Simulation summary

rev-vdW-DF2 gives Si3H8 adsorbed on Si-terminated TaSi2(10-12) precovered with 7.9 Br per nm² (supercell area of 1.53 nm²) (remark: the surface itself rearranges; an adsorbed state may be short-lived; it may split as it lands; the layer has a lower arrangement that the search missed; may include a further rebuilding of the surface) a longest Si-H bond length within the adsorbate of 1.50 Å and a Si-Si bond length within the adsorbate of 2.35 Å. rev-vdW-DF2 gives Si2H6 adsorbed on Si-terminated Mo3Si(110) precovered with 7.4 Br per nm² (supercell area of 1.35 nm²) a longest Si-H bond length within the adsorbate of 1.50 Å and a Si-Si bond length within the adsorbate of 2.35 Å. rev-vdW-DF2 gives SiH3N(CH3)2 adsorbed on Co/Si-terminated CoSi(100) precovered with 1.9 (EtCp) per nm² (supercell area of 1.56 nm²) (remark: an adsorbed state may be short-lived; it may split as it lands) a longest Si-H bond length within the adsorbate of 1.82 Å.